HSE06 run on Mg3ZrPt4 (Im-3m) finished: calculated E_gap = 0.00 eV
PBEsol run on RbK2I3 (P-3m1) (remark: without LO-TO splitting) finished: ω_max(Γ) = 127 cm-1
PBEsol run on AlZnZr2 (Cmmm) finished: calculated E_gap = 0.00 eV
PBEsol run on Ga2PtRuTi2 (P-6m2) finished: formation energy = -0.69 eV per atom
r2SCAN run on Gd2AsO2 (I4/mmm) finished: net spin moment = 2.80 μB/atom
PBEsol run on Ti2Nb2TaN5 (P3m1), using the TaNb2V2N5 cell parameters finished: density of states within about 0.2 eV of the Fermi energy = 0.456 states/eV per atom
LDA run on Zn4YBa (Immm), using the CaYZn4 cell parameters finished: density of states within about 0.2 eV of the Fermi energy = 0.865 states/eV per atom
HSE06 run on Sc6Pd3LiAg2 (Immm) finished: formation energy = -0.61 eV per atom
PBEsol run on Li3K2I5 (C2/m), +5.4% shear, axes [001] and [010] finished: total energy per atom referenced to zero strain = 2.237 meV per atom, stress in shear = 0.397 GPa
PET-OMAD-S (machine-learned potential) run on ScHfN (P3m1) finished: bulk modulus K = 133 GPa
MACE-MPA-0 (machine-learned potential) run on tiemannite (HgSe), under uniaxial strain of -1% in the [111] direction finished: lowest optical phonon frequency at Γ (imaginary shown as negative) = 104.7 cm-1
HSE06 run on La3YIn4O12 (Pm) finished: average volume per atom = 13.7 A^3/atom
PBEsol run on Ba5SSe4 (Immm), +2.4% uniaxial strain along [010], other dimensions held finished: lowest optical phonon frequency at Γ (imaginary shown as negative) = 47.62 cm-1, mean clamped-ion dielectric constant = 5.327, n_avg (long-wavelength limit, mean over directions) = 2.308
r2SCAN+SOC run on Ti5Ru (Cmmm), +2% uniaxial strain along [100] finished: average volume per atom = 16.4 A^3/atom
PBEsol run on GeSi3 (Cc), under uniaxial strain of -1.5% in the [100] direction finished: density of states within about 0.2 eV of the Fermi energy = 0.149 states/eV per atom, total energy per atom referenced to zero strain = 1.903 meV per atom, uniaxial stress (tension positive) = -2.224 GPa
DSH run on HgCaBr2 (R-3m) finished: calculated E_gap = 5.02 eV